Simulation summary

According to PBEsol, Mn4FeIr3 in No. 139 has a mean atomic volume of 12.8 Å³ per atom.